{"formula": "ordered AlSb0.6As0.4", "sg": "I-4m2, No. 119", "xc": "revPBE", "cell volume per atom [A^3/atom]": 28.2}
{"formula": "W2ReS3Se3", "case": "ultrathin sheet", "xc": "DFT-PBEsol", "N(E) within ~0.2 eV of EF [states/eV per atom]": 0.705}
{"formula": "Zn4S3O", "sg": "P3m1", "case": "+2% biaxial strain in the (0001) plane", "xc": "DFT-PBEsol", "(0001) out-of-plane strain [%]": -1.469}
{"formula": "Co2Cu", "sg": "P-3m1, No. 164", "xc": "DFT-PBEsol", "ρ0λ within the basal plane [10⁻¹⁶ Ω m²]": 6.432, "ρλ along the c-axis [10⁻¹⁶ Ω m²]": 9.202}
{"formula": "MoMnSi2", "sg": "P2_1, No. 4", "case": "constrained to the MnMoGe2 lattice", "xc": "DFT-PBE", "N(E) within ~0.2 eV of EF [states/eV per atom]": 0.601, "spin polarisation in the vicinity of the Fermi level [%]": -4.16, "largest atomic spin magnetic moment [Bohr magnetons]": 2.420}
{"formula": "Ti2ZrHfO8", "sg": "I-4, No. 82", "case": "+1.5% (001) biaxial strain, out-of-plane dimension fixed", "xc": "DFT-PBEsol", "calculated lowest direct bandgap [eV]": 3.096}
{"formula": "ordered Mg0.5Zn0.5O", "sg": "P3m1, No. 156", "case": "+1.5% (11-20) biaxial strain", "xc": "rigid-ion Morse (force field)", "cell volume per atom [A^3/atom]": 12.0}
{"formula": "ordered MoSe1.5Te0.5", "sg": "P3m1, No. 156", "case": "+0.5% [11-20] uniaxial strain", "xc": "PBE+D3(BJ)", "directional harmonic mean hole mass ⟨1/mh*⟩⁻¹ [m_e]": 1.133, "strain energy [meV per atom]": 0.223, "applied uniaxial stress (σ > 0 for tension) [GPa]": 0.794}